Simulation summary

1. HfTiNb$_2$Si$_4$ in Pm, #6, -0.75% (100) biaxial strain: rev-vdW-DF2 DOS within ~0.2 eV of E$_F$ 0.480 states/eV per atom
2. Mo$_2$SbS$_2$ in P2$_1$/m, #11, -3% equibiaxial strain in (001), other strain components zero: r2SCAN DOS within ~0.2 eV of E$_F$ 0.292 states/eV per atom
3. Ni$_3$Sb in P6$_3$/mmc, #194, +0.5% (0001) biaxial strain: PBEsol+SOC DOS within ~0.2 eV of E$_F$ 0.793 states/eV per atom
4. Tl in Fm-3m, +1.5% shear strain between [001] and [110]: LDA DOS within ~0.2 eV of E$_F$ 0.515 states/eV per atom, average Fermi velocity 11.99 10⁵ m/s, strain energy per atom 0.223 meV per atom, σ$_{shear}$ 0.114 GPa